DFT results

Compound  System  Theory  Remark  ¹⁷O NMR quadrupolar coupling parameter C_Q [MHz]
low-density a-InGaZnO₄ model with ρ = 5.53 g·cm⁻³  O atom (bonded to 2 Ga and 1 Zn; 3.80 Å from the defect) at an O vacancy holding two H (charge +2; as one H on metal and a hydroxyl; the missing O was bonded to 2 In and 2 Zn; nearest metals In at 1.9 Å, In at 2.1 Å, Zn at 2.4 Å, Zn at 3.1 Å and Ga at 3.6 Å)  HSE06 on r2SCAN geometries  such values missed their lab check; a learned potential made the glass  5.35